Calculated properties

r2SCAN+rVV10 predicts that 121Sb Mössbauer spectroscopy of GaSbTe3 (P2_1/m) has an isomer shift against InSb (Sb) of -6.10 mm/s, a quadrupole coupling (Sb) of 1.01 mm/s, a field gradient Vzz (Sb) of 2.30 ×10²¹ V/m² and a field gradient's asymmetry (Sb) of 1.
r²SCAN predicts that the 121Sb Mössbauer spectrum of Na4IrSbO6 (C2) has an isomer shift against InSb (Sb) of 5.63 mm/s, a quadrupole coupling (Sb) of -2.30 mm/s, a field gradient Vzz (Sb) of 5.25 ×10²¹ V/m² and a field gradient's asymmetry (Sb) of 0.29.